We ran r2SCAN+rVV10 on Br12Cd5Ge (#12) and found that its NN Cd–Br separation is 2.78 angstrom and its NN Ge–Br separation is 2.81 angstrom. When Fr2TlScF6 (Fm-3m) is calculated with DFT-r2SCAN, the band gap pressure coefficient is -54.0 meV/GPa, the calculated dE_g/d ln V is 2.06 eV and the bulk modulus (K) is 38.1 GPa.